Computed values

Q: What does a collision-limit estimate on ωB97M(2)//PBE0-D3(BJ) give for the gas-phase reaction HfF4(NCMe) → HfF4 + MeCN (NCMe: acetonitrile) (remark: not checked against measurements)?
A: The upper limit of log10 k∞ (k∞ in s⁻¹) at 200 °C is 8.3, the upper limit of log10 k∞ (k∞ in s⁻¹) at 300 °C is 9.8 and the upper limit of log10 k∞ (k∞ in s⁻¹) at 400 °C is 10.9.

Q: What does a collision-limit estimate on PBE0-D3(BJ) give for the gas-phase reaction InCl2(OEt) → InCl(OEt) + Cl (remark: not checked against measurements)?
A: The upper limit of log10 k∞ (k∞ in s⁻¹) at 200 °C is -22.2, the upper limit of log10 k∞ (k∞ in s⁻¹) at 300 °C is -15.4 and the upper limit of log10 k∞ (k∞ in s⁻¹) at 400 °C is -10.6.

Q: What does a collision-limit estimate on ωB97M-V//PBE0-D3(BJ) give for the gas-phase reaction Sb(NMe2) → Sb + NMe2 (remark: not checked against measurements; a ground state's spin is unsure)?
A: The upper limit of log10 k∞ (k∞ in s⁻¹) at 200 °C is -4.3, the upper limit of log10 k∞ (k∞ in s⁻¹) at 300 °C is -0.8 and the upper limit of log10 k∞ (k∞ in s⁻¹) at 400 °C is 1.6.

Task: estimate the a collision-limit estimate on ωB97M(2)//PBE0-D3(BJ) result for the gas-phase reaction W(NMe2)5 → W(NMe2)4 + NMe2 (remark: not checked against measurements).
Answer: upper limit of log10 k∞ (k∞ in s⁻¹) at 200 °C -2.3, upper limit of log10 k∞ (k∞ in s⁻¹) at 300 °C 1.5 and upper limit of log10 k∞ (k∞ in s⁻¹) at 400 °C 4.2

Task: estimate the a collision-limit estimate on PBE0-D3(BJ) result for the gas-phase reaction Sn(NH2)4 → Sn(NH2)3 + NH2 (remark: not checked against measurements).
Answer: upper limit of log10 k∞ (k∞ in s⁻¹) at 200 °C -13.2, upper limit of log10 k∞ (k∞ in s⁻¹) at 300 °C -7.7 and upper limit of log10 k∞ (k∞ in s⁻¹) at 400 °C -3.8

Task: estimate the a collision-limit estimate on ωB97M-V//PBE0-D3(BJ) result for the gas-phase reaction [LuMe3]2 → 2 LuMe3 (remark: not checked against measurements).
Answer: upper limit of log10 k∞ (k∞ in s⁻¹) at 200 °C -5.7, upper limit of log10 k∞ (k∞ in s⁻¹) at 300 °C -1.4 and upper limit of log10 k∞ (k∞ in s⁻¹) at 400 °C 1.6

Q: What does a collision-limit estimate on PBE0-D3(BJ) give for the gas-phase reaction GeMe(OMe)3 → Ge(OMe)3 + Me (remark: not checked against measurements)?
A: The upper limit of log10 k∞ (k∞ in s⁻¹) at 200 °C is -17.9, the upper limit of log10 k∞ (k∞ in s⁻¹) at 300 °C is -11.6 and the upper limit of log10 k∞ (k∞ in s⁻¹) at 400 °C is -7.2.

Q: What does a collision-limit estimate on r2SCAN-D4//PBE0-D3(BJ) give for the gas-phase reaction ZrCl4(PH3) → ZrCl4 + PH3 (remark: not checked against measurements; at the collision or kT/h limit)?
A: The upper limit of log10 k∞ (k∞ in s⁻¹) at 300 °C is 13.1.

Task: estimate the a collision-limit estimate on r2SCAN-D4//PBE0-D3(BJ) result for the gas-phase reaction GeF3Cl → GeF2Cl + F (remark: not checked against measurements).
Answer: upper limit of log10 k∞ (k∞ in s⁻¹) at 200 °C -37.3, upper limit of log10 k∞ (k∞ in s⁻¹) at 300 °C -27.6 and upper limit of log10 k∞ (k∞ in s⁻¹) at 400 °C -20.9

Q: What does a collision-limit estimate on ωB97M(2)//PBE0-D3(BJ) give for the gas-phase reaction SiMe3(Me-amd) → SiMe2(Me-amd) + Me (Me-amd: N,N'-dimethylacetamidinato) (remark: not checked against measurements)?
A: The upper limit of log10 k∞ (k∞ in s⁻¹) at 200 °C is -20.8, the upper limit of log10 k∞ (k∞ in s⁻¹) at 300 °C is -13.9 and the upper limit of log10 k∞ (k∞ in s⁻¹) at 400 °C is -9.1.

Q: What does a collision-limit estimate on CCSD(T)//PBE0-D3(BJ) give for the gas-phase reaction NbF5(OMe2) → NbF5 + Me2O (remark: not checked against measurements)?
A: The upper limit of log10 k∞ (k∞ in s⁻¹) at 200 °C is 6.2, the upper limit of log10 k∞ (k∞ in s⁻¹) at 300 °C is 8.2 and the upper limit of log10 k∞ (k∞ in s⁻¹) at 400 °C is 9.5.

Q: What does a collision-limit estimate on PBE0-D3(BJ) give for the gas-phase reaction PH2(tBu) → PH(tBu) + H (remark: not checked against measurements)?
A: The upper limit of log10 k∞ (k∞ in s⁻¹) at 200 °C is -19.4, the upper limit of log10 k∞ (k∞ in s⁻¹) at 300 °C is -13.0 and the upper limit of log10 k∞ (k∞ in s⁻¹) at 400 °C is -8.6.